DFT results

According to DFT-PBE, In5GaP2Sb4 (space group Cm) ((001) plane strained biaxially by +1%) has a longest distance from In to its first shell of neighbours of 2.913 Å and a strain normal to the (001) plane of -0.622 %. At the DFT-r2SCAN level, Sc5InN6 (space group Cmmm) shows a longest distance from In to its first shell of neighbours of 2.340 Å. According to DFT-PBE, Sc3InN4 (space group C2/m) ((100) plane strained biaxially by -0.8%) has a longest distance from In to its first shell of neighbours of 2.335 Å and a strain normal to the (100) plane of 0.373 %. According to DFT-PBE, In2GaAl4P7 (space group Imm2) has a longest distance from In to its first shell of neighbours of 2.564 Å. At the DFT-PBE level, thortveitite-type In2Si2O7 ((100) plane strained biaxially by +1.5%) shows a longest distance from In to its first shell of neighbours of 2.285 Å and a strain normal to the (100) plane of -1.295 %. According to DFT-PBE, CdHgIn2Al2O8 (space group Pm) (-0.8% biaxial strain in the (001) plane) has a longest distance from In to its first shell of neighbours of 2.241 Å and a strain normal to the (001) plane of 0.673 %. At the DFT-r2SCAN level, In3AlSb2As2 (space group C2) ((100) plane strained biaxially by +1.6%) shows a longest distance from In to its first shell of neighbours of 2.848 Å and a strain normal to the (100) plane of -1.704 %. At the DFT (LDA) level, Cu2InGaO4 (space group P2/m) (-1% axial strain in the [100] direction) shows a longest distance from In to its first shell of neighbours of 2.153 Å and a mean transverse strain of 0.265 %. At the DFT-PBE level, In2GaSb3 (space group Pm) (+3% axial strain in the [001] direction) shows a longest distance from In to its first shell of neighbours of 2.925 Å and a mean transverse strain of -0.581 %. According to PBE+D3(BJ), monoclinic InSe ((001) plane strained biaxially by +1.2%) has a longest distance from In to its first shell of neighbours of 2.824 Å and a strain normal to the (001) plane of -2.512 %. According to DFT-PBE, In2AsSb (space group C222) (-1.5% axial strain in the [100] direction) has a longest distance from In to its first shell of neighbours of 3.137 Å and a mean transverse strain of 0.420 %. According to PBE+D3(BJ), AgInCl4 (space group C2/m) ((100) plane strained biaxially by -1.5%) has a longest distance from In to its first shell of neighbours of 2.598 Å and a strain normal to the (100) plane of 1.204 %. According to DFT-PBE, In2Ga3AlN6 (space group Pm) ((001) plane strained biaxially by +1.5%) has a longest distance from In to its first shell of neighbours of 2.194 Å and a strain normal to the (001) plane of -0.684 %. According to DFT-r2SCAN, ZnInGaTe4 (space group C2) (+3% biaxial strain in the (001) plane) has a longest distance from In to its first shell of neighbours of 2.844 Å and a strain normal to the (001) plane of -1.120 %. At the DFT (LDA) level, ScCu2InO4 (space group C2/m) ((001) plane strained biaxially by -2%) shows a longest distance from In to its first shell of neighbours of 2.184 Å and a strain normal to the (001) plane of 2.355 %. At the DFT-PBEsol level, InAlSe3 (space group C2/m) (+4.5% axial strain in the [100] direction) shows a longest distance from In to its first shell of neighbours of 2.716 Å and a mean transverse strain of -1.526 %. At the DFT-r2SCAN level, Ag3CuIn4 (space group Pmm2) ((001) plane strained biaxially by +0.75%) shows a longest distance from In to its first shell of neighbours of 3.362 Å and a strain normal to the (001) plane of -1.421 %. According to DFT-PBEsol, Sc2InGaS6 (space group Cm) (+2% biaxial strain in the (001) plane) has a longest distance from In to its first shell of neighbours of 2.811 Å and a strain normal to the (001) plane of -1.598 %. At the DFT-PBE level, InGaAlAs3 (space group Imm2) shows a longest distance from In to its first shell of neighbours of 2.646 Å. According to DFT-PBEsol, ScInSiGeO7 (space group P1) ((001) plane strained biaxially by -2.4%) has a longest distance from In to its first shell of neighbours of 2.272 Å and a strain normal to the (001) plane of 2.403 %. At the DFT-PBE level, Sc6InN7 (space group Immm) (-3% uniaxial strain along [010]) shows a longest distance from In to its first shell of neighbours of 2.371 Å and a mean transverse strain of 0.791 %.